Computed values

At the r2SCAN level, Mo$_{3}$C$_{2}$ (space group #12) (remark: doubtful) shows a resistivity at 300 K of 102.1 μΩ cm. In the lab, Mo3C2 (phase not stated) shows a resistivity of 49 μΩ cm (298 K).